With PBEsol on HSE06 geometries, we obtain for the C(N)–Ti(Al) pair in AlN (charge +1, spin 1/2, about C3v symmetry, nucleus: Al with 4 N at 1.89 to 1.90 Å, 2.97 Å from the atom with the most spin) an e²qQ/h of ²⁷Al of 1.51 MHz and an integrated spin magnetization in the atom's Voronoi volume of -0.001 electrons.

With r2SCAN on HSE06 geometries, we obtain for Hf on Al's site next to interstitial H in θ-Al2O3 (C2/m) (charge -1, spin 1/2, on the Al site with 6 O at a mean 1.93 Å, about Cs symmetry, nucleus: Al with 4 O at 1.77 to 1.86 Å, 2.88 Å from the atom with the most spin) an e²qQ/h of ²⁷Al of -4.51 MHz and an integrated spin magnetization in the atom's Voronoi volume of 0.201 electrons.

With DD-PBE0 on HSE06 geometries, we obtain for Al on C's site next to a vacancy of C in C (Fd-3m) (charge -2, spin 1/2, about C2h symmetry, nucleus: Al with 6 C at 2.00 to 2.02 Å, part of the defect, 2.02 Å from the atom with the most spin) an e²qQ/h of ²⁷Al of -3.14 MHz and an integrated spin magnetization in the atom's Voronoi volume of 0.025 electrons.

Calculations on the Al(Hf)–Ta(Hf) pair in ordered Hf0.5Zr0.5O2 (Pc) (polar orthorhombic phase, Hf and Zr in alternate (001) planes, charge +1, spin 1/2, about C1 symmetry, nucleus: Al with 6 O at 1.91 to 1.98 Å, part of the defect, 1.95 Å from the atom with the most spin) with HSE06 yield an e²qQ/h of ²⁷Al of 3.31 MHz, a ηQ of 0.40, an integrated spin magnetization in the atom's Voronoi volume of -0.009 electrons, an integrated s spin density inside the atomic PAW sphere of -0.003 electrons, a p-orbital spin population in the atom's PAW sphere of -0.004 electrons and a d-orbital spin population in the atom's PAW sphere of -0.001 electrons.

Calculations on the Al(Hf)–Lu(Hf) pair in m-HfO2 (charge -1, spin 1/2, about C1 symmetry, nucleus: Al with 6 O at 1.85 to 2.16 Å, part of the defect, 1.89 Å from the atom with the most spin) with PBEsol on HSE06 geometries (remark: this charge is never the stable one) yield an e²qQ/h of ²⁷Al of -3.50 MHz and an integrated spin magnetization in the atom's Voronoi volume of -0.004 electrons.

With HSE06, we obtain for the Al(Ga)–Mg(Ga) pair in GaN (charge 0, spin 1/2, about C1 symmetry, nucleus: Al with 4 N at 1.85 to 1.91 Å, part of the defect, 3.8 Å from the atom with the most spin) (remark: may not be the lowest state of this charge; not fully relaxed; the cell is far too small for this state) an e²qQ/h of ²⁷Al of -3.80 MHz, a ηQ of 0.43, an integrated spin magnetization in the atom's Voronoi volume of 0.000 electrons and a d-orbital spin population in the atom's PAW sphere of 0.001 electrons.

With DD-PBE0 on HSE06 geometries, we obtain for the Al(Si)–N(O) pair in zircon-type ZrSiO4 (charge +3, spin 1/2, about C1 symmetry, nucleus: Al with 4 O at 1.70 to 1.81 Å, part of the defect, 2.94 Å from the atom with the most spin) an e²qQ/h of ²⁷Al of -13.4 MHz and an integrated spin magnetization in the atom's Voronoi volume of 0.000 electrons.

Calculations on Al on Si's site next to S on O's site in alpha-quartz SiO2 (P3221) (charge +2, spin 1/2, about C1 symmetry, nucleus: Al with 4 O at 1.66 to 1.92 Å and 1 Si at 2.62 Å, part of the defect, 3.57 Å from the atom with the most spin) with HSE06 (remark: the sign means little, as η is near 1) yield an e²qQ/h of ²⁷Al of 18.9 MHz and a ηQ of 0.98.

Calculations on a pair made of aluminum at the silicon position and vanadium at the silicon position in 4H-SiC (P6_3mc) (4H polytype, charge -1, spin 1/2, on the hexagonal site of Si and the quasi-cubic site of Si, about Cs symmetry, nucleus: Al with 4 C at 1.97 to 2.00 Å, part of the defect, 3.09 Å from the atom with the most spin) with r2SCAN on HSE06 geometries yield an e²qQ/h of ²⁷Al of 3.05 MHz and an integrated spin magnetization in the atom's Voronoi volume of -0.003 electrons.